Computed values

Compound	Space group	Case	Theory	Remark	¹³⁹La isotropic hyperfine coupling constant [MHz]	Lanthanum-139 axial hyperfine parameter b (with A∥ = a + 2b) [MHz]
hexagonal La2O3	P-3m1, no. 164	Al_La, charge -1, spin 1/2, about Cs symmetry, nucleus: La with 7 O at 2.35 to 2.70 Å, 8.62 Å from the atom with the most spin	DFT-HSE06	hardly checked against measurements for such a metal; the cell is far too small for this state; the orbital term is left out, and may be large; the isotropic part lacks core polarization	13.6	-0.26